Calculated properties

Formula	Space group	Case	Method	Remark	Result
La1 N1 Ni1 Si1	P4/nmm	-	LDA	-	DOS within ~0.4 eV of EF 0.463 states/eV per atom
Mo1 P2	Cmc2_1	Ag-for-Mo substitution (Ag_Mo), 25% Ag	PBEsol+SOC	-	DOS within ~0.4 eV of EF 0.338 states/eV per atom
Nb4MoS10	R3m	-	HSE06+D3(BJ)	-	DOS within ~0.4 eV of EF 0.493 states/eV per atom
Au1 Ni4 Yb1	F-43m	neutral Yb monovacancy (V_Yb), 24-atom cell	mBEEF	4f moments left out	DOS within ~0.4 eV of EF 0.689 states/eV per atom; electron spin polarization in an energy window around EF -66.55 %; maximum spin magnetic moment on a single atom 0.844 μB
Ti4WCo3	P4/mmm	Hf substituting for Ti (next to 4 Co, 6 Ti and 4 W), 1 in 16	HSE06	-	DOS within ~0.4 eV of EF 0.646 states/eV per atom
C7 Mo5 W2	P-6m2	-	PBEsol	-	DOS within ~0.4 eV of EF 0.212 states/eV per atom
Au5 In1	P2/m	neutral Au monovacancy (V_Au) (site 2 of 3), 36-atom cell	r²SCAN+D4	-	DOS within ~0.4 eV of EF 0.293 states/eV per atom
As1 Hf1 Rh1	Pnma	-	TM	-	DOS within ~0.4 eV of EF 0.259 states/eV per atom
ordered Zr0.5Ti0.5B2	P6/mmm	-	LDA	-	DOS within ~0.4 eV of EF 0.130 states/eV per atom
CoSn2	I4/mcm	-	r²SCAN+rVV10	-	DOS within ~0.4 eV of EF 0.496 states/eV per atom
C1 Pd3	R-3c	-	HSE06	-	DOS within ~0.4 eV of EF 0.294 states/eV per atom
Ga1 Pd4 Sn1 Zn2	P4/mmm	neutral Pd monovacancy (V_Pd), 32-atom cell	r²SCAN+SOC	-	DOS within ~0.4 eV of EF 0.346 states/eV per atom
BaTi4S8	R-3m	neutral Ti vacancy (site 1 of 2), 26-atom cell	HSE03	-	DOS within ~0.4 eV of EF 0.356 states/eV per atom
Al3 Ni1 Ru2 U3	P31m	neutral H interstitial (H_i), 27-atom cell	LDA	-	DOS within ~0.4 eV of EF 1.789 states/eV per atom; electron spin polarization in an energy window around EF 39.43 %; total spin moment ms of the cell 12.13 μB; maximum spin magnetic moment on a single atom 1.173 μB
C15 ZrMo2	-	Ta-for-Zr substitution (Ta_Zr), 1 in 8	rSCAN	-	DOS within ~0.4 eV of EF 0.540 states/eV per atom
Au8 Cd1 Cu5 Zn2	P-1	middle pair	SOGGA11	-	DOS within ~0.4 eV of EF 0.307 states/eV per atom
As2 Rh2 Y1	P4/nmm	-	r²SCAN-L	-	DOS within ~0.4 eV of EF 0.552 states/eV per atom
AgIn4SbSe8	R3m	neutral Se vacancy (next to 3 In and 1 Sb), 28-atom cell	N12	-	DOS within ~0.4 eV of EF 0.109 states/eV per atom
Au4 Ti3	I4/mmm	-	PBEsol	-	DOS within ~0.4 eV of EF 0.651 states/eV per atom; electron spin polarization in an energy window around EF 6.73 %; maximum spin magnetic moment on a single atom 0.226 μB
Co6 Ru1	R-3m	-	r2SCAN	-	DOS within ~0.4 eV of EF 0.828 states/eV per atom; electron spin polarization in an energy window around EF -44.02 %; maximum spin magnetic moment on a single atom 1.999 μB
Pd20Te7	R-3	Al substituting for Pd (site 1 of 4), 1 in 20	HSE06	-	DOS within ~0.4 eV of EF 0.310 states/eV per atom
Ca6 Pt1 Rh1	P-31c	neutral Rh monovacancy (V_Rh), 32-atom cell	PBEsol	-	DOS within ~0.4 eV of EF 0.618 states/eV per atom
Ge1 In4 La3	I4/mcm	Sn-for-In substitution (Sn_In), 1 in 16	HSE06	doubtful: the cells may differ in a second way, such as a distortion that only some of them made, so their differences needn't come from the stated change	DOS within ~0.4 eV of EF 0.466 states/eV per atom
As1 Mg1 Ru1	Pnma	-	optB86b-vdW	-	DOS within ~0.4 eV of EF 0.450 states/eV per atom